Q: What does r²SCAN+U give for Lu24Cu7MoO48 in P1, No. 1?
A: The mass density is 9.29 g/cm3 and the energy relative to the most stable decomposition products is 58 meV per atom.

Task: estimate the r²SCAN+rVV10 result for Sn6SiO8 in F-43m, No. 216.
Answer: mass density 5.30 g/cm3, energy relative to the most stable decomposition products 67 meV per atom and cohesion energy 4.94 eV/atom